Computed values

According to optB88-vdW//rev-vdW-DF2, adsorbed MoOCl2 on Mo(110) (remark: the same calculation in rev-vdW-DF2 missed its lab check; some starts fell apart, so it may be short-lived) has a ΔE_ads (negative for stable adsorption) of -5.03 eV and a formation energy w.r.t. Mo(s) + HCl(g) + H2O(g) + H2(g) of -4.26 eV.

At the r2SCAN+rVV10 level, (3-aminopropyl)triethoxysilane adsorbed on amorphous Al2O3 with 7.2 OH per nm² (molecular adsorption, coverage 0.45 nm⁻²) (remark: not checked against measurements; one small patch, and a learned potential made the glass; the surface is metastable, as it has a lower form) shows a binding energy to the surface (negative if bound) of -2.34 eV.

At the RPBE-D3//r2SCAN+rVV10 level, benzotriazole adsorbed on bare anatase TiO2(101) (molecular adsorption, coverage 0.86 nm⁻²) shows a binding energy to the surface (negative if bound) of -1.18 eV.

At the rev-vdW-DF2//r2SCAN+rVV10 level, ZrCl4 adsorbed on bare monoclinic HfO2(001) (coverage 0.95 per nm², intact) (remark: not checked against measurements; partly dissociated, with a bond stretched by over 18%; the surface is metastable, as it has a lower form; a bond of the surface opens) shows a binding energy to the surface (negative if bound) of -3.67 eV.

At the r2SCAN+rVV10 level, trimethylgallium adsorbed on an adsorbate-free W(110) surface (molecular adsorption, coverage 0.88 nm⁻²) (remark: this method missed its lab check; at best metastable, as a reacted form is lower in r2SCAN+rVV10) shows a binding energy to the surface (negative if bound) of -2.04 eV.

At the r2SCAN+rVV10 level, AlMe3 adsorbed on 4H-SiC(0001), with one OH on each top Si atom (molecular adsorption, coverage 1.02 nm⁻²) (remark: not checked against measurements; an idealized termination; counts from the monomer, though the vapour can be largely dimers) shows a binding energy to the surface (negative if bound) of -0.83 eV.

According to rev-vdW-DF2//r2SCAN+rVV10, SiMe3(OMe) adsorbed on hydroxylated monoclinic ZrO2(-111), with 4.5 bridging OH per nm² (molecular adsorption, coverage 0.75 nm⁻²) (remark: not checked against measurements; a bond of the surface opens) has a binding energy to the surface (negative if bound) of -0.87 eV.

According to RPBE//rev-vdW-DF2, the CH2CHCCH–MoSi2(110) adsorption system (tetragonal substrate, molybdenum/silicon surface termination) (remark: the same calculation in rev-vdW-DF2 missed its lab check) has a ΔE_ads (negative for stable adsorption) of -2.15 eV and a formation energy relative to CH4(g) and H2(g) of 4.97 eV.

At the r2SCAN+rVV10 level, the SiH4 adsorption complex on O-terminated TiN(111), with the O overlayer continuing the N sublattice at 1 ML and one third of its atoms bonded to H (molecular adsorption, coverage 1.08 nm⁻²) (remark: not checked against measurements; an idealized termination) shows a binding energy to the surface (negative if bound) of -0.31 eV.

According to ωB97M-V//r2SCAN+rVV10, adsorption structure of HfCl4 on bare, non-hydroxylated m-WO3(001) (molecular adsorption, coverage 0.92 nm⁻²) (remark: not checked against measurements) has a binding energy to the surface (negative if bound) of -1.53 eV.

According to RPA+rSE@PBEsol//r2SCAN+rVV10, AlCl3 on the Si(100)-(2×1):F surface, one F on every dimer atom (molecular adsorption, coverage 0.85 nm⁻²) (remark: not checked against measurements; counts from the monomer, though the vapour can be largely dimers; at best metastable, as a reacted form is lower in r2SCAN+rVV10) has a binding energy to the surface (negative if bound) of -1.05 eV.

At the RPBE//rev-vdW-DF2 level, SiCl3CH3 adsorbed on Si-terminated CoSi2(111) (remark: the same calculation in rev-vdW-DF2 missed its lab check) shows a ΔE_ads (negative for stable adsorption) of 0.21 eV and a formation energy relative to CH4(g), SiH4(g), HCl(g) and H2(g) of -1.75 eV.

At the rev-vdW-DF2 level, HNMe2 adsorbed on bare NiSi(010), in the setting Pnma, whose b is the shortest axis (molecular adsorption, coverage 0.89 nm⁻²) (remark: not checked against measurements; may include a relaxation of the slab itself; the thin slab distorts; the surface is metastable, as it has a lower form) shows a binding energy to the surface (negative if bound) of -1.56 eV.

At the optB88-vdW//rev-vdW-DF2 level, adsorbed Al(CH3CH(CH2)CH3)Cl2 on the mixed Al–Sc-terminated (111) facet of Al3Sc (remark: the same calculation in rev-vdW-DF2 missed its lab check) shows a ΔE_ads (negative for stable adsorption) of -1.98 eV and a formation energy w.r.t. Al(s) + CH4(g) + HCl(g) + H2(g) of -1.84 eV.

According to HSE06-D3//r2SCAN+rVV10, SiCl4 on AlN(10-10) capped by one F per surface Al and one H per surface N (molecular adsorption, coverage 1.08 nm⁻²) (remark: not checked against measurements) has a binding energy to the surface (negative if bound) of -0.55 eV.

At the RPBE//rev-vdW-DF2 level, AlF3 on Al/Ir-terminated IrAl(110) (remark: the same calculation in rev-vdW-DF2 missed its lab check) shows a ΔE_ads (negative for stable adsorption) of -1.54 eV and a formation energy w.r.t. Al(s) + HF(g) + H2(g) of -5.05 eV.

According to rev-vdW-DF2//r2SCAN+rVV10, GeCl4 adsorbed on a free monolayer of MoS2 (coverage 0.72 per nm², intact) (remark: not checked against measurements) has a binding energy to the surface (negative if bound) of -0.38 eV.

According to vdW-DF2, TaF5 on the bare NiAl(110) surface (molecular adsorption, coverage 1.08 nm⁻²) (remark: the same calculation in r2SCAN+rVV10 missed its lab check; counts from the monomer, though the vapour can be largely dimers) has a binding energy to the surface (negative if bound) of -1.12 eV.

At the r2SCAN+rVV10 level, BEt3 adsorbed on α-cristobalite SiO2(101) with 4.9 single silanols per nm² (molecular adsorption, coverage 0.61 nm⁻²) (remark: this method missed its lab check) shows a binding energy to the surface (negative if bound) of -0.55 eV.

At the optB88-vdW//rev-vdW-DF2 level, (CH3)3CNH2 adsorbed on Cu(111) (remark: the same calculation in rev-vdW-DF2 missed its lab check) shows a ΔE_ads (negative for stable adsorption) of -0.99 eV and a formation energy referenced to gas-phase CH4, NH3 and H2 of 1.61 eV.

According to optB88-vdW//rev-vdW-DF2, CH3 adsorbed on Co/Si-terminated CoSi(100) precovered with 7.7 O per nm² (1.17 nm² cell) (remark: the same calculation in rev-vdW-DF2 missed its lab check on clean surfaces; the surface itself rearranges; the layer rearranges into a lower form than its reference; the layer has a lower arrangement that the search missed) has a ΔE_ads (negative for stable adsorption) of -2.57 eV and an adsorption energy penalty vs. the clean surface (positive = weaker binding) of -0.33 eV.

At the rev-vdW-DF2 level, Ru(C2H5)Cp(CO)2 adsorbed on Ru(0001) precovered with 5.0 O per nm² (1.59 nm² cell) (remark: this method missed its lab check on clean surfaces) shows a ΔE_ads (negative for stable adsorption) of -2.18 eV and an adsorption energy penalty vs. the clean surface (positive = weaker binding) of 0.63 eV.

At the RPBE//rev-vdW-DF2 level, Ir(acac)(CO)2 adsorbed on Ir(111) precovered with 6.2 CH3 per nm² (1.61 nm² cell, acac: acetylacetonate) (remark: the same calculation in rev-vdW-DF2 missed its lab check on clean surfaces) shows a ΔE_ads (negative for stable adsorption) of 1.13 eV and an adsorption energy penalty vs. the clean surface (positive = weaker binding) of 2.10 eV.

According to RPBE//rev-vdW-DF2, Al(acac)I2 adsorbed on Al-terminated θ-CuAl2(001) (acac: acetylacetonate) (remark: the same calculation in rev-vdW-DF2 missed its lab check; an adsorbate has partly split) has a ΔE_ads (negative for stable adsorption) of -0.49 eV and an E_form (ref. Al(s), CH4(g), H2O(g), HI(g), H2(g)) of 2.03 eV.